Computed values

Formula	Case	Method	Remark	Result
amorphous InGaZnO4	O atom (bonded to 2 In and 1 Zn at 2.04 to 2.10 Å), defect-free, quenched sample 5	HSE06 on r2SCAN geometries	such values missed their lab check; a learned potential made the glass	¹⁷O quadrupole coupling C_Q (eQV_zz/h) 4.03 MHz
amorphous SiO2 with 4.1 OH per 100 Å² of surface	reaction O-H* + Ru(dmpd)2 → O-Ru(dmpd)* + Hdmpd (Ru(dmpd)2 = bis(2,4-dimethylpentadienyl)ruthenium) at a full inhibitor layer of bis(dimethylamino)dimethylsilane (bound by SiMe2(NMe2)2 + H* → SiC4H12N* + C2H7N; 2.1 per nm²), 1.45 nm² supercell, gas pressure 10 Pa	transition-state theory on r2SCAN+rVV10	not checked against measurements; from a constrained structure, not a true saddle; one patch of a glass that a learned potential made; the slab has a lower form; with estimated vibrations	E_a(from adsorbed state, 250 °C) in the Arrhenius rate law 1.78 eV; base-10 logarithm of the Arrhenius A factor for reaction from the adsorbed precursor state in s⁻¹ at 250 °C 13.5; log10 k_fwd (k_fwd in s⁻¹, adsorbed reactant) at 250 °C -3.6; decadic logarithm of the reverse reaction rate constant, k in s⁻¹, at 250 °C 9.5; log10 of the reaction probability at 250 °C -15.3